Simulation summary

Task: estimate the r²SCAN result for CoPtCu₁₀ (space group C2/m, No. 12).
Answer: average nearest-neighbor distance around Pt (CN = 12) 2.582 Å and average nearest-neighbor distance around Co (CN = 12) 2.560 Å

Q: What does r²SCAN give for Ti₃Co₆Ni₂Pt (space group C2/m, No. 12) (remark: doubtful)?
A: The average nearest-neighbor distance around Pt (CN = 12) is 2.597 Å and the average nearest-neighbor distance around Ni (CN = 12) is 2.563 Å.

Task: estimate the PBEsol result for Pd₈NiPt (space group Cmmm, No. 65).
Answer: average nearest-neighbor distance around Pt (CN = 12) 2.687 Å

Q: What does r²SCAN give for Ir₂CuPtAl₄ (space group C222, No. 21)?
A: The average nearest-neighbor distance around Pt (CN = 12) is 2.714 Å.